DFT results

ferroelectric Pca2_1 ZrO<sub>2</sub>(001) film sandwiched between N-terminated HfN(111) electrodes under short-circuit conditions, 8 cation planes thick, rock-salt HfN strained to fit the film, abrupt single-domain model, polarization counted from cubic fluorite, at the interface that the polarization points away from | r2SCAN+rVV10 (remark: not checked against measurements; an electrode reconstructed) | areal density of contacts from the film's O to the electrode's Hf: 7.5 per nm² | shortest length of contacts from the film's O to the electrode's Hf: 2.13 Å | mean length of contacts from the film's O to the electrode's Hf: 2.16 Å | areal density of contacts from the film's Zr to the electrode's Hf: 11.3 per nm² | shortest length of contacts from the film's Zr to the electrode's Hf: 3.22 Å | mean length of contacts from the film's Zr to the electrode's Hf: 3.78 Å